At the PBEsol ΔSCF on r2SCAN+rVV10 geometries level, a surface Ru atom (bonded to H and 9 Ru; 1.2 Å below the adsorbate-free surface's top heavy atom; one of 2 alike) beside reacted SiH3 (split into SiH2 (on O and Ru) and H (on Ru)) on O-precovered Ru(0001) (0.25 ML, hcp sites, 2×2) (θ = 0.99 nm⁻²) (remark: its lab check passed, but had no case like this; other products may be lower) shows a binding energy of the Ru 3d5/2 photoemission line (zero at the Fermi level, calibrated using one measured line) of 279.61 eV and a ruthenium 3d5/2 core-electron binding energy shift (ΔCEBE) from the same level in the substrate of -0.39 eV.